| crystal | space group | case | theory | remark | conduction band minimum below the vacuum level [eV] | observed |
|---|---|---|---|---|---|---|
| SiGe | Pmma | (001) surface, 22.2 Å film, hydrogen-capped | PBEsol | - | 3.9 | - |
| chalcopyrite CdSiAs2(110) | - | slab thickness = 8.5 Å | r²SCAN | - | 4.3 | CdSiAs2 (chalcopyrite, I-42d): electron affinity 3.85 eV |
| zircon-type LuPO4 | I41/amd | (110) surface, 4.8 Å film | PBEsol | - | 3.2 | - |
| HgZnS2(11-20) | P3m1 | slab thickness = 7.9 Å | PBE | - | 4.3 | - |
| GaAlNP | R3m | (11-20) surface, 6.9 Å film | r²SCAN | - | 4.0 | - |
| Li2AgBr3 | C2/m | (010) surface, 18.0 Å film | PBE+D3 | - | 3.4 | - |
| SiO2 | - | (0001) film, about 7 Å thick | PBEsol | - | 4.9 | - |
| AuSe | - | thin (010)-oriented layer, roughly 8 Å in thickness, outermost Au sites occupied by Ag | r²SCAN | - | 4.3 | - |
| perovskite YCrO3(001) | - | slab thickness = 7.8 Å | PBEsol | not the ground state | 3.5 | - |
| HfTiO4(001) | P2/c | slab thickness = 5.1 Å | PBE | - | 3.3 | - |
| MgGeO3 | C2/m | (100) surface, 6.2 Å film | r²SCAN | - | 4.0 | - |
| InAs | - | thin (110)-oriented layer, roughly 9 Å in thickness, outermost As sites occupied by N | HSE06@PBE | - | 5.2 | - |
| HgZn2Te3(11-20) | P3m1 | slab thickness = 6.6 Å | PBEsol | - | 3.8 | - |
| w-BN(11-20) | P6_3mc | slab thickness = 6.4 Å | PBEsol | - | 3.0 | BN (cubic, F-43m): electron affinity -0.3 eV |
| MgZnSe2(11-20) | P3m1 | slab thickness = 8.2 Å | PBE | - | 3.6 | - |
| In2TeS | - | free-standing 2D crystal | PBE | doubtful | 4.2 | - |
| geikielite (MgTiO3) | R-3 | (0001) surface, 14.0 Å film | PBE | - | 2.0 | - |
| Zn3SSeTe(010) | Cm | slab thickness = 8.2 Å | PBE | - | 3.7 | - |
| YScInN3 | - | thin (010)-oriented layer, thickness ≈ 7 Å, indices referred to the ordered cell, Al substituted for the outermost Y | PBE | - | 3.9 | - |
| YInTeSe(11-20) | R3m | slab thickness = 8.4 Å | AM05 | - | 3.0 | - |
| rhombohedral Sb2Se3 | R-3m | free-standing 2D crystal, 1-layer | optB88-vdW | - | 5.0 | Sb2Se3 (Pnma): electron affinity 4.15 eV |
| Ga3As2Sb(100) | Imm2 | slab thickness = 6.2 Å | PBE0@PBE | - | 4.2 | - |
| anatase TiO2 | I41/amd | (110) surface, 6.6 Å film | HSE06 | - | 3.7 | TiO2 (anatase, I41/amd): electron affinity 3.9 eV |
| alpha-CdSO4(100) | - | slab thickness = 6.6 Å | PW91 | - | 4.8 | - |
| GaSb(110) | - | slab thickness = 4.4 Å | revPBE | - | 3.8 | electron affinity 4.06 eV (single crystal, (110) face, photoelectric threshold minus gap) |
| W2Se3S | Cm | free-standing 2D crystal, 2L | PBE+D3(BJ) | doubtful | 3.7 | - |
| YbH2 | Pnma | (110) surface, 4.4 Å film | HSE06 | 4f levels left out | 1.3 | - |
| Ga5As2Sb3(100) | Imm2 | slab thickness = 6.3 Å | PBEsol | - | 4.7 | - |
| Mg2CdZn3O6 | P31m | (10-10) surface, 5.0 Å film | LDA | - | 3.9 | - |
| Sn2CGe(11-20) | P3m1 | slab thickness = 7.9 Å | SCAN | - | 4.2 | - |
| YSc2N3(010) | Immm | slab thickness = 9.3 Å | PBEsol | - | 3.3 | - |
| Ga3ScAl2N6(10-10) | P31m | slab thickness = 4.9 Å | PBE | - | 4.1 | - |